Simulation summary

We ran HSE06 on a Ge dangling bond (backed by two Si and one Ge) near the interface of SiO2 on relaxed Si0.5Ge0.5(001) (1.4 Å into the Si0.5Ge0.5 from interface 1, total charge +1, reaction: Ge-H → bare Ge + H in a nearby bond) (remark: one path at one site in one model; this method missed its lab check) and found that its saddle-point energy vs. neutral passivated site plus a hole at E_V of Si0.5Ge0.5 is 2.18 eV and its relative energy of the final state, referenced to the neutral passivated site and a Si0.5Ge0.5 VBM hole is 1.68 eV.